Computed values

We ran GGA-PBE on ordered Sn0.0625Si0.4375Ge0.5 (Pm) and found that its hole mass (harmonic mean over directions) is 0.146 m_e.
We ran GGA-PBE on Ba2ZrSnO6 (P4/mmm) and found that its hole mass (harmonic mean over directions) is 1.424 m_e.
When LaGe2TaO8 (I-4m2) is calculated with GGA-PBE (remark: doubtful), the hole mass (harmonic mean over directions) is 0.880 m_e.
We ran GGA-PBE on Ge2Si5 (Imma) and found that its hole mass (harmonic mean over directions) is 0.216 m_e.